Calculated properties

calcite-type VBO3 (R-3c, #167) / r2SCAN+U / volumetric mass density 4.05 g/cm^3
Cs2LiMoF5 (P4/mmm, #123) / r2SCAN+U / volumetric mass density 4.58 g/cm^3 / energy above the convex hull of competing phases 165 meV/atom
La3SnSe3 (R3c) / r2SCAN+rVV10 / volumetric mass density 6.59 g/cm^3 / energy above the convex hull of competing phases 84 meV/atom / E_coh 5.37 eV/atom / density of states at the Fermi level 0.47 per eV per atom
MgSO4 (P3121, #152) / r2SCAN / volumetric mass density 2.39 g/cm^3 / energy above the convex hull of competing phases 51 meV/atom / E_coh 4.74 eV/atom; vs experiment: MgSO4 (orthorhombic): density 2.908 g/cm³ (calculated from X-ray cell); MgSO4 (phase not stated): cohesive energy 2708.1 kJ/mol (298 K)
CdMnOF2 (P-1, #2) / r2SCAN+U / volumetric mass density 5.39 g/cm^3
TaCI (Pmmn) / r2SCAN+rVV10 / volumetric mass density 7.77 g/cm^3 / E_coh 6.19 eV/atom / density of states at the Fermi level 0.007 per eV per atom
ZnBe2MoN4 (Pmn21, #31) / r2SCAN+rVV10 / volumetric mass density 4.98 g/cm^3 / E_coh 5.07 eV/atom
KGdSnTe4 (P21) / r2SCAN+rVV10 / volumetric mass density 5.38 g/cm^3 / energy above the convex hull of competing phases 70 meV/atom / E_coh 3.62 eV/atom
rock salt TaC (Fm-3m, #225) / r2SCAN / volumetric mass density 14.43 g/cm^3 / energy above the convex hull of competing phases -30 meV/atom / E_coh 8.47 eV/atom / density of states at the Fermi level 0.30 per eV per atom; vs experiment: density 14.48 g/cm³ (theoretical (fully dense)), cohesive energy 1635 kJ/mol (B1)
Pd2TeCl2 (Imm2, #44) / optB86b-vdW / volumetric mass density 6.08 g/cm^3 / energy above the convex hull of competing phases 118 meV/atom / density of states at the Fermi level 0.22 per eV per atom
MgCd2TeS2 (I-4m2, #119) / r2SCAN / volumetric mass density 4.46 g/cm^3 / energy above the convex hull of competing phases 51 meV/atom / E_coh 2.97 eV/atom
La3Pt2Sn3 (Cmcm, #63) / r2SCAN / volumetric mass density 9.16 g/cm^3 / energy above the convex hull of competing phases 88 meV/atom / E_coh 5.13 eV/atom / density of states at the Fermi level 0.62 per eV per atom
NaNd2RuO6 (P21/c, #14) / r2SCAN / volumetric mass density 6.55 g/cm^3 / energy above the convex hull of competing phases -31 meV/atom
Li3Sc3Pt2Sn3 (P3m1, #156) / r2SCAN / volumetric mass density 7.51 g/cm^3 / E_coh 4.26 eV/atom
Tl5BiO4 (P1, #1) / r2SCAN / volumetric mass density 8.55 g/cm^3 / energy above the convex hull of competing phases 51 meV/atom / E_coh 3.17 eV/atom
Y2Ni2Sn (P4/mbm, #127), no spin / r2SCAN / volumetric mass density 6.95 g/cm^3 / E_coh 4.73 eV/atom / density of states at the Fermi level 0.52 per eV per atom
Tl2Pb2Te3 (I213) / r2SCAN+rVV10 / volumetric mass density 8.51 g/cm^3 / energy above the convex hull of competing phases 56 meV/atom / E_coh 3.01 eV/atom
Li3B2Cl9 (P-1, #2) / r2SCAN+rVV10 / volumetric mass density 2.00 g/cm^3 / energy above the convex hull of competing phases 26 meV/atom / E_coh 3.65 eV/atom
KTlMnCl6 (R3) / r2SCAN+U / volumetric mass density 3.38 g/cm^3
CdMnWI7 (C2) / r2SCAN+U+rVV10 / volumetric mass density 5.63 g/cm^3
Rb3GeSe3 (C2/m, #12) / r2SCAN+rVV10 / volumetric mass density 3.95 g/cm^3 / energy above the convex hull of competing phases -23 meV/atom / E_coh 3.27 eV/atom
SiCH5Cl (Cmc21, #36) / r2SCAN+D4 / volumetric mass density 1.18 g/cm^3 / energy above the convex hull of competing phases 27 meV/atom
LiBeN (P21/c, #14) / r2SCAN+rVV10 / volumetric mass density 2.11 g/cm^3 / energy above the convex hull of competing phases 43 meV/atom / E_coh 4.41 eV/atom
K2PdO2 (Immm, #71) / r2SCAN+rVV10 / volumetric mass density 4.56 g/cm^3 / energy above the convex hull of competing phases -88 meV/atom / E_coh 3.63 eV/atom; vs experiment: density 4.44 g/cm³ (X-ray density, X-ray diffraction)